## Ru substituting for Si at the Σ5 (310)[001] symmetric tilt grain boundary in fluorite CoSi2, 1.12 solute atoms per nm²
DFT-r2SCAN results
remark: not checked against measurements; a lower structure may exist
segregation energy from the same sort of site in bulk CoSi2 (negative if bound) (most stable site): -1.29 eV